Calculated properties

## Si vacancy near the interface between SiO2 and relaxed Si0.25Ge0.75(001), 2.4 Å into the Si0.25Ge0.75 from interface 1, at a site bonded to 2 Ge + 2 Si
HISS results
remark: one site in one model; shallow levels aren't counted; includes a wider rearrangement of the stack
stable defect charge at E_F − E_V = 0, with E_V that of Si0.25Ge0.75: 0.00 e
stable charge q at the Si0.25Ge0.75 conduction-band edge Fermi level position: -2 e

## Co in Fm-3m, no. 225, pair of carbon interstitials, 108-site supercell, 4.33 Å apart, sharing no host neighbours, each C beside 6 Co
DFT-r2SCAN results
remark: not checked against measurements; r2SCAN overstates cobalt's moment
binding energy E_b (positive values indicate an attractive interaction): 0.073 eV

## the aqueous conversion of [Cr(CH3N5)(OH)2(H2O)3]⁺ (octahedral, quartet, ligand bound by 1 ring N, protonated at ring N) to [Cr(CH2N5)(OH)(H2O)4]⁺ (octahedral, quartet, ligand bound by 1 ring N), balanced by liquid water; ligand, in any protonation state: 5-aminotetrazolate
LC-ωPBE-D3(BJ)/SMD//B3LYP-D4 with no outer waters results
remark: not checked against measurements
standard Gibbs free energy change at 25 °C: 14.6 kJ mol⁻¹

## HCHO* → CH2* + O* step on an Ru(0001) slab with 1.9 chd per nm² already adsorbed, 1.59 nm² cell, chd: 1,3-cyclohexadiene
harmonic transition-state theory on rev-vdW-DF2 results
remark: this method missed its lab check on clean surfaces' barriers
log10 k_fwd (s⁻¹) at 200 °C: 4.6
log10 k_fwd (s⁻¹) at 300 °C: 6.1
log10 k_fwd (s⁻¹) at 400 °C: 7.2
log10 of the reverse reaction rate per site in s⁻¹ at unit coverages and 300 °C: -4.4

## β-Ga2O3 in C2/m, Br on O's site, charge +2, spin 1/2, on the O site with 3 Ga at a mean 1.91 Å, about C1 symmetry, nucleus: Ga with 5 O at 1.90 to 2.07 Å and 1 Br at 2.49 Å, 3.83 Å from the atom with the most spin
DFT-HSE06 results
remark: this charge is never the stable one
nuclear quadrupole coupling constant (NQCC) of gallium-69: -9.54 MHz
asymmetry parameter of the electric-field-gradient (EFG) tensor: 0.57
Voronoi spin population of the atom: -0.001 electrons
atomic s spin population ρ_s (PAW sphere): -0.001 electrons
atomic p spin population ρ_p (PAW sphere): -0.001 electrons

## aqueous OH⁻ etching of the ring Si–Si bond SiH(OH)-SiH2 in SiH(OH)(SiH2)5, a cluster model of a-Si, 3 further explicit waters, etchant at 1 mol/L, associative path
ωB97M-V/SMD//B3LYP-D4 results
remark: this method missed its lab check
ΔE_el(separated reactants → product complex): -165.5 kJ mol⁻¹

## gas-phase reaction IrCl(CO)3 + H2O2 → Ir(OOH)(CO)3 + HCl
PBE0-D3(BJ)//ωB97X-D3(BJ) results
remark: the same calculation in ωB97M-V missed its lab check on transition metals' reaction enthalpies
enthalpy change of the reaction at 298 K: 73.5 kJ mol⁻¹

## amorphous InGaZnO_x (In/Ga/Zn molar ratio 2/1/3), O atom (bonded to 2 In and 2 Zn at 1.98 to 2.13 Å), defect-free, quenched sample 6
HSE06 on r2SCAN geometries results
remark: such values missed their lab check; a learned potential made the glass
¹⁷O quadrupolar coupling constant C_Q: -2.95 MHz

## Pca2_1 HfO2 (111) slab in vacuum (10 cation layers), polar axis c, with 1 × (F⁻ added on the positive face and O replaced by F on the negative face) per 45 Å² cell
PBEsol on r2SCAN+rVV10 geometries results
remark: not checked against measurements
surface formation energy (mean of both faces, relative to the crystal and free HF and H2O at 0 K): 0.85 J/m^2
formation energy relative to bulk monoclinic P21/c and gas-phase HF and H2O at 0 K: 178.7 meV per cation
energy of the parent bulk crystal relative to the bulk monoclinic (P21/c) phase: 60.0 meV per cation
energy of reaction of HF with the clean slab to give surface charges and H2O, per charge pair (negative if downhill): -4.253 eV
vacuum level of the positively polarized surface relative to the negatively polarized surface: 0.87 eV

## amorphous Ru46W28N26 with one Ru atom replaced by Ta, mean over sites
DFT-r2SCAN results
remark: not checked against measurements; a learned potential made the glass; only 1 site gave a value; sites were chosen for an easy hop of the host's atom
attractive interaction energy with a neighbouring Ru vacancy (negative if repulsive): 0.25 eV
vacancy-assisted diffusion activation energy measured from the Ru self-diffusion value (difference of migration barriers, less the binding to the vacancy): -1.07 eV

## gaseous SiCl(NMe2), name: chloro(dimethylamido)silicon
G0W0@ωB97X-D3(BJ)//ωB97X-D3(BJ) results
binding energy of the occupied level numbered 7 from the HOMO, degenerate sets counted once: 14.4 eV
binding energy of the occupied level numbered 8 from the HOMO, degenerate sets counted once: 15.0 eV
binding energy of the occupied level numbered 9 from the HOMO, degenerate sets counted once: 15.9 eV
binding energy of the occupied level numbered 10 from the HOMO, degenerate sets counted once: 16.2 eV
binding energy of the occupied level numbered 11 from the HOMO, degenerate sets counted once: 17.4 eV

## wurtzite AlN in P63mc, no. 186, Ga-Li pair (Ga_Al–Li_Al), charge +1, spin 3/2, about Cs symmetry, nucleus: N with 2 Al at 1.89 Å, 1 Ga at 1.96 Å and 1 Li at 2.08 Å, 3.48 Å from the atom with the most spin
DFT-HSE06 results
atomic p spin population ρ_p (PAW sphere): 0.474 electrons

## an O vacancy near the interface of amorphous HfO2 on amorphous In2O3, 5.0 Å into the amorphous In2O3 from interface 1, at a site bonded to 4 In
TASK results
remark: one site in one model; one charge is only metastable; the glass itself may hold the carrier; the defect moves or rebonds away from this site; not converged with the cell's size; a lower structure may be missing; the same calculation in HSE06 missed its lab check
+2/0 trap level above the valence band edge of amorphous In2O3: 2.39 eV

## outward diffusion of P at the Pt(111) surface, 2.1 P atoms/nm², from its most stable site up to 2.15 Å deep to that on the surface
RPBE on rescaled rev-vdW-DF2 geometries results
remark: not checked against measurements; the highest saddle may be that of a move along the surface
zero-point-exclusive overall barrier height: 0.43 eV

## surface AlH(CH3)2 splitting into AlH(CH3) and CH3, all adsorbed, on Al/Rh-terminated RhAl(110) precovered with 5.9 Cl per nm², 1.01 nm² cell
rev-vdW-DF2 results
remark: this method puts whole depositions too far uphill; a bond is so stretched that an adsorbate may be little more than its pieces; the layer rearranges into a higher form than its reference, and a lower one may exist; it may split as it lands
ΔE of reaction with adsorbates at infinite separation: -0.08 eV

## hydroxylated α-cristobalite SiO2(101) (single silanols, 4.9 OH/nm²), N atom (in Cl3H2NTa; bonded to 2 H and Ta) of the adsorbed product of the step O-TaCl4* + NH3 → O-TaCl3(NH2)* + HCl (earlier: TaCl5 binds at O-H and loses Cl as HCl), coverage 0.61 per nm²
PBEsol ΔSCF on r2SCAN+rVV10 geometries results
remark: not checked against measurements; the product may have lower forms
N 1s binding energy shift relative to N bonded to 3 H in gas-phase NH3: -0.99 eV

## monoclinic ZrO2, Ca-N pair (Ca_Zr–N_O), in its lowest form at each charge
DFT-r2SCAN results
remark: the supercell may bias an open shell's anisotropy; not checked against measurements
lowest principal value of the defect elastic dipole, q = +2, Fermi energy at the valence-band maximum (expansion positive): 7.4 eV
intermediate principal value of the force dipole tensor (elastic dipole, positive for dilation of the crystal) in the +2 charge state, E_F at the valence band top: 16.1 eV
largest principal elastic dipole component, q = +2, Fermi level referenced to and set at the VBM (positive sign for lattice dilation): 21.0 eV

## electron-induced dipolar dissociation of gaseous ZrF4(NH3) into F⁻ and ZrF3(NH3)⁺
CCSD(T)//ωB97X-D3(BJ) results
remark: not checked against measurements
thermochemical onset at 0 K: 9.48 eV

## the gas-phase abstraction HfCl4 + GeH3 → HfCl3 + GeH3Cl
ωB97X-D3(BJ) results
entropy of activation at 298 K with respect to the free reactants (doublet channel, 1 bar standard state): -135.1 J/(mol K)
ZPE correction to the doublet barrier height measured from the isolated reactants: 10.0 kJ mol⁻¹

## elementary step CuO(cod)(ads) → CuO(ads) + cod(ads) on Cu(111), cod: 1,5-cyclooctadiene
harmonic transition-state theory on optB88-vdW//rev-vdW-DF2 results
remark: the same calculation in rev-vdW-DF2 missed its lab check on barriers; the saddle has no imaginary mode on a rigid slab
log10 k_fwd (s⁻¹) at 200 °C: 2.5
log10 k_fwd (s⁻¹) at 300 °C: 4.4
log10 k_fwd (s⁻¹) at 400 °C: 5.8
log10 of the reverse reaction rate per site in s⁻¹ at unit coverages and 300 °C: 12.2

## first saddle point on the aqueous acid-hydrolysis path with H3O⁺ for Ge-O bond cleavage in the GeO2 model cluster Ge(OH)3-OGe(OH)3, 1 further explicit water, etchant at 1 mol/L, associative path; at this point: Ge-O forms
B3LYP-D4/C-PCM results
Ge–O distance to the leaving group: 1.780 Å
absolute value of the imaginary frequency: 69 cm⁻¹
forming Ge–O bond distance: 2.718 Å
angle between the forming bond and the leaving-group bond: 173 deg

## InP in F-43m, no. 216, ordered Si-for-P substitution (1 per 8 P sites), neutral In8P7Si cell of symmetry F-43m, in shear on (111) along [11-2], other stresses relaxed
DFT-PBEsol results
true stress in shear at 36.8% strain: 3.63 GPa
true stress in shear at 38.5% strain: 3.48 GPa

## zinc blende CdTe in F-43m, no. 216, substitutional Y impurity at the Cd site
r2SCAN+rVV10 with HSE06 band edges + a hydrogenic model with r2SCAN's band mass results
remark: spin-orbit coupling matters here, and is left out; this method missed its lab check
trap level E_t − E_v (+/0): 1.56 eV
trap depth E_c − E_t (+/0): 0.01 eV

## the aqueous cleavage of the Y-O bond of Y(OH)F(H2O)-OY(OH)2(H2O) (a cluster model of Y2O3) by HF, 3 further explicit waters, etchant at 1 mol/L, a path on which the metal first binds the new group
B3LYP-D4/C-PCM results
remark: this method missed its lab check; the metal has fewer neighbors than in many solids, so may react far more easily than its film; the metal may hold too few waters; ωB97M-V's barriers on metals are below measured ones; forms with a further bridge, which can be much lower, were left out
G(top) − G(bottom) at 25 °C for the two points that set the ωB97M-V barrier: 27.1 kJ mol⁻¹